DFT results

The band of the O-H stretch of hydrogen-bonded OH bonded to Si (one mode per cell) at the reacting site before the step O-H* + Si(nPr)(OMe)3 → O-Si(nPr)(OMe)2* + MeOH on amorphous SiO2 with a surface OH density of 4.1 nm⁻² (in-plane cell area of 1.5 nm²) was studied in r²SCAN+rVV10 (remark: such values missed their lab check in r2SCAN+rVV10; one small patch, and a learned potential made the glass), where its harmonic wavenumber equals 3600 1/cm and its harmonic frequency with H replaced by D equals 2622 1/cm.
The band of the bend of SiH bonded to two Cl and Ge (the higher in wavenumber of 2 such; one mode per cell) at the reacting site after the step SiH2Cl2(g) → SiHCl2* + H* (at the two atoms of one dimer (bare Ge and bare Ge)) on clean Si(001)-2×1 (2.4 nm² cell) was studied in r²SCAN+rVV10 (remark: the product may have lower forms), where its harmonic wavenumber equals 780 1/cm.
The band of the symmetric C-H stretch of CH2 bonded to two C (mixed with the symmetric C-H stretch of CH3 bonded to C; one mode per cell) at the reacting site after the step N-H* + Si(nPr)Cl3 → N-Si(nPr)Cl2* + HCl on β-Si3N4(0001) (NH2: 6.0 nm⁻², NH: 6.0 nm⁻²) (in-plane cell area of 1.5 nm²) was studied in PBEsol (remark: such values missed their lab check in r2SCAN+rVV10; the product may have lower forms), where its harmonic wavenumber equals 2938 1/cm.
The (N_O–Y_Hf) defect complex in monoclinic HfO2 (charge +4, at a 3-fold site of O, C1 symmetry, local vibrational mode: the 2nd highest of 3, mainly a stretch of O-N) was studied in r2SCAN (remark: its lab check passed, but had no case like this), where its harmonic wavenumber equals 1174 1/cm, its localised-mode wavenumber in the harmonic approximation for ¹⁵N rather than ¹⁴N on the defect's N site equals 1150 1/cm and its harmonic vibrational frequency with ¹⁸O substituted for ¹⁶O at an O site 1.28 Å from the defect N atom equals 1152 1/cm.
Within r²SCAN+rVV10, a gain peak (mostly the O-H stretch of weakly hydrogen-bonded OH bonded to two Al) in the infrared difference spectrum (after less before, reacting groups only, field normal to the surface, 20 cm-1 line width) of the step O-H* + HfCl4 → O-HfCl3* + HCl on OH-terminated α-Al2O3(0001) with 15.3 bridging OH nm⁻² (in-plane cell area of 1.4 nm²) (remark: such values missed their lab check in r2SCAN+rVV10; the product may have lower forms) is found to have a harmonic wavenumber of 3734 1/cm.